Calculated properties

gaseous Nb(NtBu)(OH), name: (tert-butylimido)(hydroxo)niobium; ωB97M-V//ωB97X-D3(BJ) (remark: the singlet is spin-contaminated, so the true gap may differ much; a ground state's spin is unsure); ΔE_elec(singlet − triplet): 0.11 eV